With r²SCAN+rVV10, we obtain for triclinic C20H20Cl2MnN4O2 [No. 2] a log moment slope with log volume of -0.01 and a hydrostatic bulk modulus of 14.0 GPa.
With r2SCAN, we obtain for hexagonal MnCu3 [No. 194] a log moment slope with log volume of 0.34 and a hydrostatic bulk modulus of 136 GPa.
With r2SCAN, we obtain for tetragonal Sc2TiNbGe2 [No. 115] a log moment slope with log volume of -1.60 and a hydrostatic bulk modulus of 112 GPa.
With r2SCAN, we obtain for Fe2Co5 [P-1] a log moment slope with log volume of 0.40 and a hydrostatic bulk modulus of 202 GPa.